DFT results

formula  space group  theory  result
Sr2ScAsO6  Fm-3m  DFT (r2SCAN)  occupation n_3d per Sc atom 1.3; normalized first moment of the occupied Sc 3d projected density of states about the VBM -3.06 eV; occupation n_4s per As atom 0.6; normalized first moment of the occupied As 4s projected density of states about the VBM -9.11 eV; occupation n_4p per As atom 1.1; normalized first moment of the occupied As 4p projected density of states about the VBM -5.38 eV
AgCdF6Rb2  I4/mmm  DFT (r2SCAN)  occupation n_4p per Rb atom 6.0; normalized first moment of the occupied Rb 4p projected density of states about the VBM -9.10 eV; occupation n_4d per Ag atom 9.3; normalized first moment of the occupied Ag 4d projected density of states about the VBM -2.75 eV; occupation n_4d per Cd atom 9.9; normalized first moment of the occupied Cd 4d projected density of states about the VBM -6.32 eV
Ti2Cu3Ga3  Pmmm  DFT (r2SCAN)  occupation n_3d per Ti atom 3.1; barycentre of the filled part of the Ti 3d band referenced to the Fermi energy -1.58 eV; occupation n_3d per Cu atom 9.7; barycentre of the filled part of the Cu 3d band referenced to the Fermi energy -3.07 eV; occupation n_4s per Ga atom 1.2; barycentre of the filled part of the Ga 4s band referenced to the Fermi energy -6.60 eV
Ba7Nb4O21Ta2  R-3m  DFT (r2SCAN)  occupation n_5p per Ba atom 5.9; barycentre of the filled part of the Ba 5p band referenced to the Fermi energy -13.46 eV; occupation n_5d per Ta atom 2.4; barycentre of the filled part of the Ta 5d band referenced to the Fermi energy -6.43 eV; occupation n_4d per Nb atom 2.7; barycentre of the filled part of the Nb 4d band referenced to the Fermi energy -5.80 eV
CaLa3Pd8  R3m  DFT (r2SCAN)  occupation n_5d per La atom 2.2; barycentre of the filled part of the La 5d band referenced to the Fermi energy -2.75 eV; occupation n_4f per La atom 0.2; barycentre of the filled part of the La 4f band referenced to the Fermi energy -2.42 eV; occupation n_4d per Pd atom 9.3; barycentre of the filled part of the Pd 4d band referenced to the Fermi energy -3.06 eV
In3Y2Zn  Pmm2  DFT (r2SCAN)  occupation n_4d per Y atom 2.3; barycentre of the filled part of the Y 4d band referenced to the Fermi energy -1.93 eV; occupation n_3d per Zn atom 9.9; barycentre of the filled part of the Zn 3d band referenced to the Fermi energy -7.56 eV; occupation n_5s per In atom 1.1; barycentre of the filled part of the In 5s band referenced to the Fermi energy -6.33 eV
CrMn3Ni12  P4/mmm  DFT (r2SCAN)  occupation n_3d per Cr atom 5.2; barycentre of the filled part of the Cr 3d band referenced to the Fermi energy -2.14 eV; occupation n_3d per Mn atom 5.7; barycentre of the filled part of the Mn 3d band referenced to the Fermi energy -2.54 eV; occupation n_3d per Ni atom 8.8; barycentre of the filled part of the Ni 3d band referenced to the Fermi energy -2.16 eV
B4PbS7  Pmn2_1  DFT (r2SCAN)  occupation n_6s per Pb atom 2.0; normalized first moment of the occupied Pb 6s projected density of states about the VBM -6.88 eV; occupation n_6p per Pb atom 1.5; occupation n_2p per B atom 2.3; occupation n_3p per S atom 4.3; normalized first moment of the occupied S 3p projected density of states about the VBM -3.31 eV
ScAsO4·H2O  P-1  DFT (r2SCAN)  occupation n_3d per Sc atom 1.1; normalized first moment of the occupied Sc 3d projected density of states about the VBM -2.73 eV; occupation n_1s per H atom 0.4; normalized first moment of the occupied H 1s projected density of states about the VBM -6.63 eV; occupation n_4s per As atom 0.5; normalized first moment of the occupied As 4s projected density of states about the VBM -7.98 eV
C2NZr3  C2/c  DFT (r2SCAN)  occupation n_4d per Zr atom 2.6; barycentre of the filled part of the Zr 4d band referenced to the Fermi energy -3.83 eV; occupation n_2p per C atom 3.3; barycentre of the filled part of the C 2p band referenced to the Fermi energy -3.21 eV; occupation n_2p per N atom 4.2; barycentre of the filled part of the N 2p band referenced to the Fermi energy -4.57 eV
NiPt3Zn  C2/m  DFT (r2SCAN)  occupation n_3d per Ni atom 8.8; barycentre of the filled part of the Ni 3d band referenced to the Fermi energy -1.92 eV; occupation n_5d per Pt atom 9.1; barycentre of the filled part of the Pt 5d band referenced to the Fermi energy -3.42 eV; occupation n_3d per Zn atom 10; barycentre of the filled part of the Zn 3d band referenced to the Fermi energy -7.34 eV
AlBa2In2  C2/m  DFT (r2SCAN)  occupation n_3p per Al atom 2.5; barycentre of the filled part of the Al 3p band referenced to the Fermi energy -2.21 eV
kagome Fe3Sn2  R-3m  DFT (r2SCAN)  occupation n_3d per Fe atom 6.8; barycentre of the filled part of the Fe 3d band referenced to the Fermi energy -2.62 eV; occupation n_5s per Sn atom 1.5; barycentre of the filled part of the Sn 5s band referenced to the Fermi energy -7.86 eV; occupation n_5p per Sn atom 2.9; barycentre of the filled part of the Sn 5p band referenced to the Fermi energy -3.59 eV
La2Pd2Pt6Sb  Amm2  DFT (r2SCAN)  occupation n_5d per La atom 1.9; barycentre of the filled part of the La 5d band referenced to the Fermi energy -3.15 eV; occupation n_4f per La atom 0.2; barycentre of the filled part of the La 4f band referenced to the Fermi energy -2.21 eV; occupation n_4d per Pd atom 9.3; barycentre of the filled part of the Pd 4d band referenced to the Fermi energy -3.09 eV
MoN4Sr3  Pbca  DFT (r2SCAN)  occupation n_4d per Mo atom 3.9; normalized first moment of the occupied Mo 4d projected density of states about the VBM -3.01 eV; occupation n_2p per N atom 4.4; normalized first moment of the occupied N 2p projected density of states about the VBM -1.49 eV
copper tetracyanonickelate  Cmcm  r2SCAN+rVV10  occupation n_2p per N atom 3.7; normalized first moment of the occupied N 2p projected density of states about the VBM -4.23 eV
P2ScY  P4/mmm  DFT (r2SCAN)  occupation n_4d per Y atom 2.1; occupation n_3d per Sc atom 1.7; occupation n_3p per P atom 4.0; barycentre of the filled part of the P 3p band referenced to the Fermi energy -2.35 eV
C16H12N2O2  P-1  r2SCAN+rVV10  occupation n_2p per N atom 3.2; normalized first moment of the occupied N 2p projected density of states about the VBM -6.30 eV
ScTiGe  I4/mmm  DFT (r2SCAN)  occupation n_3d per Sc atom 1.8; barycentre of the filled part of the Sc 3d band referenced to the Fermi energy -1.63 eV; occupation n_3d per Ti atom 2.9; barycentre of the filled part of the Ti 3d band referenced to the Fermi energy -1.59 eV; occupation n_4s per Ge atom 1.4; barycentre of the filled part of the Ge 4s band referenced to the Fermi energy -8.81 eV
NaNp3S8Tl3  R-3m  r2SCAN+rVV10  occupation n_6s per Tl atom 1.9; normalized first moment of the occupied Tl 6s projected density of states about the VBM -4.20 eV; occupation n_6p per Tl atom 0.9; occupation n_6d per Np atom 2.3; occupation n_5f per Np atom 3.9; normalized first moment of the occupied Np 5f projected density of states about the VBM -0.82 eV
Na2PS2Se  C2/m  DFT (r2SCAN)  occupation n_3p per P atom 2.9; occupation n_4p per Se atom 4.7; normalized first moment of the occupied Se 4p projected density of states about the VBM -1.48 eV; occupation n_3p per S atom 4.8; normalized first moment of the occupied S 3p projected density of states about the VBM -2.03 eV
As2Cs2F10O  P2_1/m  DFT (r2SCAN)  occupation n_2p per O atom 5.0; normalized first moment of the occupied O 2p projected density of states about the VBM -1.62 eV; occupation n_2p per F atom 5.6; normalized first moment of the occupied F 2p projected density of states about the VBM -2.55 eV
MoPZr  Pnma  DFT (r2SCAN)  occupation n_4d per Zr atom 3.2; barycentre of the filled part of the Zr 4d band referenced to the Fermi energy -2.90 eV; occupation n_4d per Mo atom 5.4; barycentre of the filled part of the Mo 4d band referenced to the Fermi energy -2.99 eV; occupation n_3p per P atom 3.6; barycentre of the filled part of the P 3p band referenced to the Fermi energy -5.07 eV
AlCu3Ge4Sr2  P-4m2  DFT (r2SCAN)  occupation n_4p per Ge atom 3.4; barycentre of the filled part of the Ge 4p band referenced to the Fermi energy -2.89 eV